Formula & Space group & Method & Mean atomic volume [A^3/atom] \\
\hline
Ba1 K1 Mn1 O6 U1 & P4/nmm, #129 & r²SCAN & 14.3 \\
Mg5PtV12O36 & P-1 & r²SCAN & 11.3 \\